Calculated properties

Si in place of Hf paired with a vacancy of O at the 180° domain wall on (100) in polar orthorhombic (Pca21) HfO2, with the tetragonal pattern reversed and the polar layers in register, charge 0, defect at (0, 0, 0) and (0.25, -0.25, 0.25) of the non-polar parent's cell, 3-fold O site, one defect per 51 Å² of wall, wall moving with oxygen crossing the cation plane
functional: PBEsol on r2SCAN+rVV10 geometries
remark: not checked against measurements; the defect partly reverses its neighbours; a well on the path isn't counted
highest overall climb for the wall to pass the defect (easier direction): 0.862 eV
highest overall climb for the wall to pass the defect (harder direction): 1.297 eV